Calculated properties

We ran r2SCAN+rVV10 on W2Pb2S5Se3 (No. 156) (pressurized to 1 GPa) and found that its density of states within about 0.4 eV of the Fermi level is 0.399 states/eV per atom.
We ran revTPSS on NbZrGe2O8 (P-42m) and found that its density of states within about 0.4 eV of the Fermi level is 0.149 states/eV per atom.
We ran DFT-r2SCAN on CoNiAs (No. 62) and found that its density of states within about 0.4 eV of the Fermi level is 0.593 states/eV per atom and its energy relative to the P-62m structure is -59.81 meV/atom.
When TaIr3O8 (R-3) is calculated with rev-vdW-DF2, the density of states within about 0.4 eV of the Fermi level is 0.420 states/eV per atom.